Computed values

Q: What does HSE06 give for an interstitial C atom close to the interface between SiO2 and 4H-SiC(11-20) (in a-SiO2, 4.7 Å from interface 1, bonded to 2 O + 1 Si for q = +2 and 1 O + 2 Si for q = -2) (remark: one site in one model; includes a wider rearrangement of the stack; not converged with the cell's size; this method missed its lab check; includes rebonding)?
A: The E_vert(-1 → 0) − EV in 4H-SiC is 0.13 eV, the Franck-Condon shift in the final state of the -1 → 0 charge transition is 2.46 eV and the configuration-coordinate difference ΔQ between the 0 and -1 charge states is 14.5 amu^½ Å.